Computed values

| crystal | case | functional | remark | result |
|---|---|---|---|---|
| Si(111) covered by 1 ML H (one per top Si atom) | etch step (*Si)GeBr3 + H(g) → *Si• + GeHBr3(g) (H• breaking the last Ge-Si back bond, from the Ge side), 1.15 nm² supercell | RPBE//r²SCAN+rVV10 | not checked against measurements; its electronic state is in doubt | E(adsorbed products) − E(separated reactants) -1.04 eV; E_des of the gaseous product -0.26 eV |
| F-transfer step from adsorbed SiHF2 to the Rh(111) surface, SiHF2* → SiHF* + F* | - | r²SCAN+rVV10//rev-vdW-DF2 | not checked against measurements; the slab's lower magnetic state isn't used | reaction energy relative to isolated adsorbed species, without coadsorbate interactions 0.87 eV |